DFT results

crystal, space group, system, theory, CQ(¹¹B) [MHz], atomic spin population (Voronoi partitioning) [electrons]
h-BN, P63/mmc, "missing B atom complexed with a H interstitial, at the measured lattice, charge 0, spin 1, about C2v symmetry, nucleus: B with 3 N at 1.44 to 1.45 Å, 3.7 Å from the atom with the most spin, mean of 2 alike", r2SCAN on HSE06 geometries, 3.72, 0.009